{"formula": "NiEr2Sb2", "sg": "#160", "xc": "PBEsol", "cell volume per atom [Å³/atom]": 23.4}
{"formula": "HgSrK2F6", "sg": "#14", "xc": "r2SCAN", "cell volume per atom [Å³/atom]": 18.0}
{"formula": "TbAlCH", "sg": "#166", "xc": "r2SCAN", "cell volume per atom [Å³/atom]": 12.3}
{"formula": "10^15 cm⁻³ Li-doped CuGaO2 from growth at 970 °C, Cu share 1 and anion share 0.54", "xc": "VASP (PBEsol with hybrid band edges)", "compensating charge density (log10 of the value in cm⁻³)": 17.93}
{"formula": "ThOBr2", "sg": "R3m", "xc": "r²SCAN+rVV10", "calculated density [g/cm3]": 6.75, "decomposition energy ΔEd (compound minus competing phases) [meV atom⁻¹]": -29, "atomization energy per atom [eV per atom]": 5.92}
{"formula": "ordered Sn0.5Ge0.5S", "sg": "#11", "case": "(1 0 0) slab", "xc": "HSE06, with the vacuum from r²SCAN+rVV10", "HSE06 ionization potential [eV]": 4.41, "electron affinity (EA) from the HSE06 hybrid functional [eV]": 3.31}
{"formula": "Th2CN", "sg": "#166", "case": "(10-14) slab", "xc": "r2SCAN", "vacuum work function [eV]": 1.69}
{"formula": "vanadium(IV) oxide(R)", "lab value": "density 4.65 g/cm³ (tetragonal, theoretical density); VO2 (P21/c): cohesive energy 5.96 eV per atom (heats of formation)", "xc": "r2SCAN", "calculated density [g/cm3]": 4.72, "decomposition energy ΔEd (compound minus competing phases) [meV atom⁻¹]": 14, "atomization energy per atom [eV per atom]": 6.08}
{"formula": "SnS, doped with 10^20.1 cm⁻³ Na and 10^19.8 cm⁻³ Sb, grown at 420 °C with anion share 1", "xc": "HSE (33% exact exchange) defect energies in mass action", "remark": "in holes, at the solubility limit", "log10 of the doping limit in cm⁻³": 19.21}
{"formula": "platinum digermanide", "sg": "#58", "case": "(1 1 0) slab", "xc": "PBE", "vacuum work function [eV]": 4.31}
{"formula": "SnPt2Pa", "sg": "#225", "xc": "r2SCAN", "E_form [eV per atom]": -0.80}
{"formula": "SrYPd2", "sg": "Pmmn", "xc": "r2SCAN", "calculated density [g/cm3]": 6.48, "decomposition energy ΔEd (compound minus competing phases) [meV atom⁻¹]": 14, "atomization energy per atom [eV per atom]": 4.28, "DOS at the Fermi level [per eV per atom]": 0.51}
{"formula": "chalcopyrite NaPN2", "sg": "I-42d", "case": "ion: Na, by: vacancy, directions: 3", "xc": "r²SCAN (on a learned potential's structures, which DFT didn't relax again where its forces were small, with any size correction from that potential's own relaxations)", "3D Na vacancy migration barrier [eV]": 0.39}
{"formula": "Mo2Ga2C", "sg": "P63/mmc", "xc": "r2SCAN", "net spin moment [Bohr magnetons per atom]": 0.00}
{"formula": "Lu3InSe5", "sg": "P21/m", "xc": "r²SCAN+rVV10", "net spin moment [Bohr magnetons per atom]": 0.00}
{"formula": "Pb4Y3Ba4", "sg": "#111", "xc": "PBE", "theoretical bandgap [eV]": 0.00}
{"formula": "Ru3NaRbAs3", "sg": "#99", "xc": "r²SCAN+rVV10", "calculated density [g/cm3]": 6.25, "decomposition energy ΔEd (compound minus competing phases) [meV atom⁻¹]": 33, "atomization energy per atom [eV per atom]": 4.34, "DOS at the Fermi level [per eV per atom]": 0.35}
{"formula": "BiCa2F", "sg": "#14", "xc": "HSE06", "theoretical bandgap [eV]": 1.80}
{"formula": "BAs (dopant: Ge, doping density: 10^18/cm³, growth: 900 °C at anion share 0.7)", "xc": "Our DFT code (r²SCAN)", "remark": "in holes, at the solubility limit", "log10 of the doping limit in cm⁻³": 18.50}
{"formula": "In2ZnTe2O10", "sg": "#113", "xc": "HSE06+D3", "theoretical direct band gap [eV]": 1.85, "calculated density [g/cm3]": 6.76, "decomposition energy ΔEd (compound minus competing phases) [meV atom⁻¹]": 36}
{"formula": "BaAs4O7", "sg": "P6/mmm", "xc": "HSE06", "theoretical direct band gap [eV]": 1.86}
{"formula": "BaAg4S3", "sg": "Cmcm", "case": "element: Ag, temperature: 600, vacancies: 0", "xc": "PET-MAD corrected by r²SCAN+rVV10, by classical dynamics", "log₁₀ D*_Ag (600 K, perfect crystal, value or upper limit) [log₁₀ of cm²/s]": -5.59, "log₁₀ σ_Ag (ionic, 600 K, perfect crystal, MD with DFT-corrected potential, value or upper limit) [S/cm]": -0.26, "Ea for Ag diffusion (perfect lattice, DFT-corrected MLIP-MD) [eV]": 0.23}
{"formula": "positive charge carrier (hole) in MgO subjected to +1.1% and 0% strains", "xc": "Our DFT code (PBEsol+U)", "self-trapping energy EST [eV]": 0.332, "Ea (hopping) [eV]": 0.406, "optical ionisation energy [eV]": 1.94}
{"formula": "ThCu2P2", "sg": "P-3m1", "xc": "r²SCAN+rVV10", "E_form [eV per atom]": -0.87}
{"formula": "VMo", "sg": "P4/nmm", "xc": "PBE", "net spin moment [Bohr magnetons per atom]": 0.00}
{"formula": "SrPbB2O6", "sg": "#148", "case": "start: r²SCAN", "xc": "G0W0@r²SCAN", "smallest vertical quasi-particle gap at the G₀W₀ level with an r²SCAN reference [eV]": 5.08, "difference between the direct and fundamental band gaps (G0W0 from r2SCAN) [eV]": 0.70}
{"formula": "Tl5Pt3Rb2", "sg": "#191", "case": "(0001) slab", "xc": "r2SCAN", "vacuum work function [eV]": 1.24}
{"formula": "OsFe3Ti2Si2", "sg": "#160", "xc": "r2SCAN", "cell volume per atom [Å³/atom]": 11.9}
{"formula": "Th2Zn", "sg": "I4/mcm", "xc": "PBE", "calculated density [g/cm3]": 10.84, "decomposition energy ΔEd (compound minus competing phases) [meV atom⁻¹]": -8, "atomization energy per atom [eV per atom]": 4.71, "DOS at the Fermi level [per eV per atom]": 1.12}
{"formula": "Ag2ZnI4", "sg": "Fddd", "xc": "r²SCAN+D4", "net spin moment [Bohr magnetons per atom]": 0.00}
{"formula": "NiFeTh2I", "sg": "#187", "xc": "r2SCAN", "remark": "the magnetic order is undecided", "largest site-resolved magnetic moment [μB]": 2.33, "μ0M [T]": 0.15, "abs((N_↑ − N_↓)/(N_↑ + N_↓)) at EF [%]": 35, "E(lowest non-FM order) − E(FM) [meV per magnetic atom]": 1}
{"formula": "Ni2NdP2", "sg": "#139", "xc": "r2SCAN", "cell volume per atom [Å³/atom]": 14.8}